DFT results

| Crystal | Symmetry | System | Functional | net spin moment [μ_B/atom] |
|---|---|---|---|---|
| Ga5 Mn2 Sc1 | I4/mmm | ferromagnetic | TM | 0.6 |